| Compound | Space group | System | Theory | Average DOS within approximately ±0.2 eV of the Fermi level [states/eV per atom] |
|---|---|---|---|---|
| hcp Ag | P63/mmc | (0001) surface, 4.7 Å film | WC+SOC | 0.303 |